DFT results

Sr7PdSn8F48 (space group Fm-3m) by r²SCAN0 -> ρ_calc 3.31 g/cm^3, energy above the lowest-energy combination of other phases 15 meV/atom
tetragonal LaAu2Zn4 (space group P4_2/mnm) by r²SCAN -> ρ_calc 10.16 g/cm^3, energy above the lowest-energy combination of other phases 15 meV/atom, cohesive energy Ec 2.84 eV per atom, DOS at the Fermi level 0.29 per eV per atom